Calculated properties

a-HfO2 with an OH site density of 6.7 sites/nm², inhibitor layer of hexamethyldisilazane (bound by SiMe3(NHSiMe3) + H* → SiC3H9* + SiC3H11N), 1.19 nm² cell
functional: rev-vdW-DF2//r²SCAN+rVV10
remark: r2SCAN+rVV10 missed its lab check on layers' densities and losses; one patch of a glass that a learned potential made; this layer may not form
reaction energy per molecule for raising the grafting density from 0 to 0.8 nm⁻²: -0.74 eV
reaction energy per molecule for raising the grafting density from 0.8 to 1.7 nm⁻²: -0.77 eV
reaction energy per molecule for raising the grafting density from 1.7 to 2.5 nm⁻²: -0.48 eV
reaction energy per molecule for raising the grafting density from 2.5 to 3.3 nm⁻²: -0.17 eV

P42/nmc-phase ZrO2 whose cation sites are 6.25% Mn and whose O sites are 3.12% vacant, the vacancies compensating the dopant, stress-free, one quasi-random Zr30Mn2O62 cell
functional: r²SCAN+rVV10
mean Bader charge on Mn atoms: 1.53 e
mean Bader charge on Zr atoms: 2.69 e
mean Bader charge on O atoms: -1.35 e

a single Mo adatom on Mo(110) under 1.5% of biaxial tension
functional: r²SCAN+rVV10
remark: not checked against measurements
ΔE_hop, easy direction: 0.592 eV

fragmentation of the adsorbed aluminum amidinate Al(Me-amd)(CH3)2 into adsorbed Al(Me-amd)(CH3) and adsorbed CH3 on RhAl(110) terminated by a plane of aluminum and rhodium atoms, Me-amd: N,N'-dimethylacetamidinate
functional: harmonic transition-state theory on r²SCAN+rVV10//rev-vdW-DF2
remark: the same calculation in rev-vdW-DF2 missed its lab check on barriers
log10 of the forward rate constant in s⁻¹ at 200 °C: 11.5
log10 of the forward rate constant in s⁻¹ at 300 °C: 11.7
log10 of the forward rate constant in s⁻¹ at 400 °C: 11.8
log10 k_b (s⁻¹ per site, unit coverages) at 300 °C: 6.7
common logarithm of the reaction probability per molecule striking the surface from the gas at 300 °C: 0.0

α-cristobalite SiO2(101) terminated by 4.9 non-geminal single silanol groups per nm², reaction O-MoCl4* + SiH4 → O-MoHCl3* + SiH3Cl (ligand swap with a co-reactant; following O-H* + MoCl5 → O-MoCl4* + HCl; the grafted Mo is bonded to one O of the surface), 1.63 nm² cell
functional: HSE06-D3(BJ)//r²SCAN+rVV10 with a ωB97M-V cluster correction
remark: not checked against measurements
activation barrier from the adsorbed state: 0.65 eV
saddle-point energy relative to the separated reactants: 0.47 eV
E_b,rev referenced to the adsorbed products: 1.05 eV
ΔE‡_overall, largest rise from any state to a subsequent one, desorption step included: 0.65 eV

the gas-phase reaction CoCp(CO)(PF3) → CoCp(PF3) + CO
functional: ωB97M(2)//PBE0-D3(BJ)
remark: this method missed its lab check; far from the other functionals
ΔH_diss(298 K) of the bond: 314.2 kJ/mol

a-InGaZnO4 at a low density of 5.24 g/cm³, Zn atom (bonded to 4 O; 3.98 Å from the defect) at an O vacancy holding one H (charge -1; as H on metal; the missing O was bonded to 2 Ga and 1 Zn; nearest metals Ga at 1.8 Å, Ga at 1.9 Å, Zn at 2.4 Å, Zn at 3.1 Å and Zn at 3.3 Å)
functional: LAK on r²SCAN geometries
remark: such values missed their lab check; a learned potential made the glass; metals trap two of the electrons, and in HSE06 such forms are almost never as stable as charge +1
QCC C_Q for Zn-67: -15.7 MHz

an extra H atom in amorphous WSi2, in one cell, at the most stable site, with nearby atoms W 1.84, W 1.92, Si 2.27 Å away, without zero-point energy
functional: PBEsol on rescaled r²SCAN geometries
remark: not checked against measurements; a cell of the glass isn't fully settled; a learned potential made the glass
ΔE_sol per atom from H2(g) at the lowest-energy site: -0.09 eV

reaction CH3C(CH2)NCHCNC* → CH3C(CH2)NCHC* + CN* on Ni-terminated δ-Ni2Si(100) (axes b < a < c)
functional: harmonic transition-state theory on RPBE//rev-vdW-DF2
log10 of the forward rate constant in s⁻¹ at 200 °C: 5.9
log10 of the forward rate constant in s⁻¹ at 300 °C: 7.2
log10 of the forward rate constant in s⁻¹ at 400 °C: 8.1

the reaction CH3C(O)CHO* → CH3C(O)CO* + H* on Cu(111)
functional: harmonic transition-state theory on RPBE//rev-vdW-DF2
remark: the reactant is unbound in this method, so this means little
log10 of the forward rate constant in s⁻¹ at 200 °C: 5.6
log10 of the forward rate constant in s⁻¹ at 300 °C: 7.1
log10 of the forward rate constant in s⁻¹ at 400 °C: 8.1

interstitial O near the interface of amorphous HfO2 on amorphous InGaZnO4, 3.9 Å into the amorphous HfO2 from interface 1, bonded to 3 Hf + 1 O at charge +2, bonded to 3 Hf at charge -2
functional: TASK
remark: one site in one model; includes a wider rearrangement of the stack; the defect moves or rebonds away from this site; not converged with the cell's size; its depth differs with its charge; the same calculation in HSE06 missed its lab check
E_t − E_v (+1/-2), a-InGaZnO4: 1.30 eV

reaction RuO(cymene)* → Ru(cymene)* + O* on Ru(10-15), cymene: p-cymene
functional: r²SCAN+rVV10//rev-vdW-DF2
remark: this method puts whole depositions too far uphill; a bond is so stretched that an adsorbate may be little more than its pieces
reaction energy with each species adsorbed separately: -0.74 eV

ferroelectric t-KNbO3(001) (P4mm) between (001)-oriented gold plates with no voltage across them, 17 cation planes thick, ending in NbO2, fcc Au strained to fit the film, abrupt single-domain model, planes counted from the interface that the polarization points away from
functional: r²SCAN+rVV10
remark: not checked against measurements
polar cation–anion offset (out of plane, cation plane no. 13): 0.00 Å
polar cation–anion offset (out of plane, cation plane no. 14): -0.01 Å
polar cation–anion offset (out of plane, cation plane no. 15): -0.06 Å
polar cation–anion offset (out of plane, cation plane no. 16): -0.01 Å
polar cation–anion offset (out of plane, cation plane no. 17): -0.10 Å

dissociation of adsorbed SiBr2Cl2 into SiBrCl2* and Br* on Si-terminated C54 TiSi2(111)
functional: harmonic transition-state theory on RPBE//rev-vdW-DF2
remark: the reactant is unbound in this method, so this means little
log10 of the forward rate constant in s⁻¹ at 200 °C: 5.7
log10 of the forward rate constant in s⁻¹ at 300 °C: 6.9
log10 of the forward rate constant in s⁻¹ at 400 °C: 7.7

reaction Sc(acac)2* → Sc(CH3C(O)CHC(CH2)O)(acac)* + H* on Al/Sc-terminated Al3Sc(111), acac: acetylacetonate
functional: optB88-vdW//rev-vdW-DF2
remark: the same calculation in rev-vdW-DF2 missed its lab check
activation energy (E_a) relative to the adsorbed reactant state: 0.60 eV

tetragonal germanium dioxide, In dopant on a Ge site (In_Ge)
functional: r²SCAN
minimum In–O interatomic distance in charge state 0: 2.03 Å
distance of the In atom from the lattice site, charge 0: 0.09 Å
minimum In–O interatomic distance in charge state -1: 2.04 Å
distance of the In atom from the lattice site, charge -1: 0.00 Å

reaction 3 Rh(acac)(CO)2(g) + 8 SiH3Cl(g) → Rh3Si4(s) + 3 CH3CCH(g) + 4 SiCl2(g) + 3 CH2CO(g) + 6 CO(g) + 21/2 H2(g) + 3 H2O(g), acac: acetylacetonate
functional: CCSD(T) with measured sublimation enthalpies and rev-vdW-DF2's formation energy of the solid
ΔH_rxn(298 K): 9.73 eV

Nb2CS MAX phase (P63/mmc), r2SCAN structure
functional: LAK
Sharvin conductance per unit area through the (0001) plane: 0.324 ×10¹⁵ S/m²
Sharvin conductance per unit area through the (10-10) plane: 0.734 ×10¹⁵ S/m²
Sharvin conductance per unit area through the (11-20) plane: 0.725 ×10¹⁵ S/m²
Sharvin conductance per unit area through the (10-11) plane: 0.721 ×10¹⁵ S/m²

Al3 Lu1 (Pm-3m), stoichiometric crystal
functional: PBEsol + transition-state theory with r²SCAN vibrations
remark: the same calculation in r2SCAN missed its lab check on diffusion in compounds; a lower path may exist
Arrhenius activation energy of the Lu net-transport diffusion coefficient (not the tracer one) at 300 °C: 4.32 eV
log10 of the mass-transport (non-tracer) diffusion coefficient of Lu in cm²/s at 100 °C: -55.3
log10 of the mass-transport (non-tracer) diffusion coefficient of Lu in cm²/s at 300 °C: -35.0
log10 of the mass-transport (non-tracer) diffusion coefficient of Lu in cm²/s at 400 °C: -29.3

dissociation of adsorbed CHCHCHCHCH into adsorbed CHCHCCHCH and H on Ni(111)
functional: optB88-vdW//rev-vdW-DF2
remark: not checked against measurements
reaction energy with each species adsorbed separately: -0.19 eV

amorphous In2O3, In atom (bonded to 6 O; 2.87 Å from the defect) at interstitial H (charge +1; as a hydroxyl; nearest metals In at 2.9 Å, In at 2.9 Å, In at 2.9 Å, In at 3.1 Å and In at 3.1 Å)
functional: r²SCAN
remark: such values missed their lab check, which had only other elements; a learned potential made the glass
QCC C_Q for In-115: 231 MHz
quadrupolar asymmetry parameter η_Q: 0.50

an O vacancy near the interface of HfO2/SiO2 on Si(001), 2.6 Å into the amorphous SiO2 from interface 1, the upper (001) face of Si against SiO2, total charge 0, reaction: among the atoms of Si-Si + HF, a step that breaks F-H and forms Hf-O, O-Hf, Si-H and Si-F
functional: RPBE
remark: one path at one site in one model; the reactants have a lower arrangement; not checked against measurements
E_IS relative to neutral site + HF(g): 0.93 eV

gas-phase silylation Rh(C2H4)2Cp + SiH4 → Rh(C2H4)2(SiH3) + CpH
functional: ωB97X-D3(BJ)
entropy of reaction at 298 K and 1 bar: 37.1 J/(mol K)
ΔZPE of reaction: 1.7 kJ/mol

SiH(NMe2)3 adsorbed on hydroxylated α-Al2O3(0001), with 15.3 bridging OH per nm², coverage 0.73 per nm², intact
functional: r²SCAN+rVV10
shortest hydrogen bond donated by surface O-H groups, H···N distance: 1.99 Å
largest change in silicon-nitrogen bond length on adsorption: 0.027 Å
largest change in carbon-nitrogen bond length on adsorption: 0.021 Å